{"formula": "amorphous phase of InGaZnO₄ (270 K/ps quench)", "case": "O atom (bonded to 3 In and 1 Zn; 3.12 Å from the defect) at interstitial H (charge -1; as a hydroxyl; nearest metals Zn at 2.6 Å, In at 2.7 Å, In at 2.7 Å, In at 2.7 Å and In at 2.9 Å)", "xc": "LAK on r2SCAN geometries", "remark": "such values missed their lab check; a learned potential made the glass; it may ionize in a larger cell; metals trap two of the electrons, and in HSE06 such forms are almost never as stable as charge +1", "quadrupole coupling C_Q of ¹⁷O [MHz]": -2.18}